tetragonal magnesium manganese(III) oxide / Meep, on r²SCAN with the gap of HSE06 / wire-grid PER at 248 nm 7.0 dB / optical transmission through the wire-grid polarizer (WGP) at 248 nm 77 %
In6WO12 (R-3) / hybrid DFT (HSE06) / computed band gap 3.70 eV
Y4Zr3O12 (P-1) / hybrid DFT (HSE06) / magnetic moment 0.00 Bohr magnetons per atom
Bi6WO12 (R-3) / DFT (r2SCAN) / crystallographic density Dx 9.19 g/cc / energy above the convex hull of competing phases 13 meV per atom / cohesive energy of the solid 4.47 eV atom⁻¹
Cs2Au4Cd5 (Fmmm) / DFT (r2SCAN) / crystallographic density Dx 8.31 g/cc / energy above the convex hull of competing phases 34 meV per atom / cohesive energy of the solid 2.09 eV atom⁻¹ / total DOS at the Fermi energy 0.25 per eV per atom
AlB2-type ZrB2 (P6/mmm), (11-22) surface / DFT (r2SCAN) / electron work function 3.73 eV [experiment: ZrB2 (P6/mmm): work function 3.74 eV (298 K)]
Sr3Pt3Si (Pmmn) / DFT (r2SCAN) / atomic volume 26.4 Å³/atom
Yb3Sn5 (Cmcm), (111) facet / DFT (r2SCAN) / electron work function 3.92 eV
Y3GaN2 (P63/mmc), (20-21) facet / DFT (r2SCAN) / surface energy per unit area 1.20 J/m^2
V2WCr (F-43m) / DFT (r2SCAN) / rigidity modulus 54 GPa / modulus of elasticity in tension 151 GPa
Cs3MnF7 (P4/mbm) / HSEsol / formation energy -2.84 eV atom⁻¹
Mg2GeO4 (magnesium orthogermanate) (P-3m1) / hybrid DFT (HSE06) / HSE06 lattice thermal conductivity in the a direction at 300 K from the phonon BTE 4.19 W/(m K) / HSE06-BTE κl ∥ b at 300 K 4.19 W/(m K) / κL along c at 300 K (HSE06, phonon BTE) 8.73 W/(m K) / κ-weighted median phonon MFP (HSE06, BTE, 300 K) 23.1 nm / orientation-averaged phonon thermal conductivity at 300 K excluding phonon-isotope scattering (BTE with the HSE06 hybrid functional) 5.81 W/(m K) / four-phonon scattering fraction for heat-carrying phonons at 300 K (BTE, HSE06) 5.7 %
SiSe2 (silicon(IV) selenide) (Fdd2), gap: HSE06, wavelength: 589, thickness: 500 / DFT (r2SCAN) / computed Kane energy at the minimum direct band gap 0.00 eV
γ-silver tungsten oxide / DFT (r2SCAN) / bulk elastic modulus 84 GPa
ordered GaTe0.25Se0.75 (P63mc) / hybrid DFT (HSE06) / computed band gap 1.44 eV
IrHgIn3 (Pm-3m) / DFT (r2SCAN) / formation energy -0.22 eV atom⁻¹